Formula & System & Functional & Remark & log10 k at 100 °C (high-pressure limit, k in cm³ molecule⁻¹ s⁻¹) & log10 k at 200 °C (high-pressure limit, k in cm³ molecule⁻¹ s⁻¹) & log10 k at 300 °C (high-pressure limit, k in cm³ molecule⁻¹ s⁻¹) & log10 k at 400 °C (high-pressure limit, k in cm³ molecule⁻¹ s⁻¹) \\
\hline
reaction of SiH(CH3)2(OCH3) with CH3OH to form SiH(CH3)(OCH3)2 and CH4 in the gas phase & - & transition-state theory with Eckart tunneling on PBE0-D3(BJ)//ωB97X-D3(BJ) & the same calculation in ωB97M-V missed its lab check on rates & -35.8 & -31.5 & -28.6 & -26.5 \\
the gas-phase oxidative addition RhH(CO)3 + HBr → RhH2Br(CO)3 & - & transition-state theory with Eckart tunneling on ωB97M-V//ωB97X-D3(BJ) & this method missed its lab check on rates; may be far slower at low pressure & -15.9 & -15.3 & -15.0 & -14.7 \\
gas-phase silylation Ni(EtCp)2 + SiH4 → Ni(EtCp)(SiH3) + EtCpH & EtCpH: 1-ethylcyclopentadiene & transition-state theory with Eckart tunneling on PW6B95-D3(BJ)//ωB97X-D3(BJ) & not checked against measurements & -35.6 & -30.9 & -27.8 & -25.6 \\
gas-phase reaction MoO2(acac)2 + SiH3NHSiH3 → MoO2(N(SiH3)2)(acac) + Hacac & second reactant: a molecular model of an imide bridge; surface modeled: silicon nitride; Hacac: acetylacetone (enol), acac: acetylacetonate & transition-state theory with Eckart tunneling on PBE0-D3(BJ)//ωB97X-D3(BJ) (ωB97X-V for some structures) & not checked against measurements & -18.3 & -17.8 & -17.4 & -17.0 \\
the gas-phase ligand exchange SiH(CH3)3 + Si(CH3)3(N(CH3)2) → SiH(CH3)2(N(CH3)2) + Si(CH3)4 & - & transition-state theory with Eckart tunneling on PBE0-D3(BJ)//ωB97X-D3(BJ) & not checked against measurements & -49.8 & -43.0 & -38.5 & -35.3 \\
gas-phase ligand exchange MoO2(acac)2 + SiH3N(CH3)2 → MoO2(N(CH3)2)(acac) + SiH3OC(CH3)(CHC(CH3)(O)) & acac: acetylacetonate & transition-state theory with Eckart tunneling on PW6B95-D3(BJ)//ωB97X-D3(BJ) & not checked against measurements & -27.7 & -25.5 & -24.1 & -23.1 \\
the gas-phase protolysis Al(C2H5)Cl2 + HCl → AlCl3 + C2H6 & - & transition-state theory with Eckart tunneling on PBE0-D3(BJ)//ωB97X-D3(BJ) & the same calculation in ωB97M-V missed its lab check on rates & -13.3 & -13.3 & -13.3 & -13.2 \\
metathesis reaction WHF5 + SiH4 → WH2F4 + SiH3F in the gas phase & - & transition-state theory with Eckart tunneling on PW6B95-D3(BJ)//ωB97X-D3(BJ) & not checked against measurements & -17.2 & -16.5 & -16.0 & -15.6 \\
gas-phase protolysis Rh(EtCp)(cod) + HCl → Rh(cod)Cl + EtCpH & EtCpH: 1-ethylcyclopentadiene, cod: 1,5-cyclooctadiene & transition-state theory with Eckart tunneling on r²SCAN-D4//ωB97X-D3(BJ) & the same calculation in ωB97M-V missed its lab check on rates & -20.6 & -19.1 & -18.1 & -17.4 \\
the gas-phase protolysis NbHF4 + H2 → NbH2F3 + HF & - & transition-state theory with Eckart tunneling on ωB97M-V//ωB97X-D3(BJ) & this method missed its lab check on rates & -32.9 & -28.4 & -25.5 & -23.5 \\
the gas-phase protolysis SiBr4 + CH3CH2OH → SiBr3OCH2CH3 + HBr & - & transition-state theory with Eckart tunneling on PW6B95-D3(BJ)//ωB97X-D3(BJ) & the same calculation in ωB97M-V missed its lab check on rates; part of the path wasn't followed, so the barrier may be higher & -22.5 & -20.9 & -19.8 & -19.0 \\
the gas-phase protolysis Ta(NH2)Cl4 + NH3 → Ta(NH2)2Cl3 + HCl & - & transition-state theory with Eckart tunneling on CCSD(T)//ωB97X-D3(BJ) & the same calculation in ωB97M-V missed its lab check on rates; its basis overbinds saddles with such heavy atoms, so the barrier is probably too low & -20.0 & -18.5 & -17.5 & -16.8 \\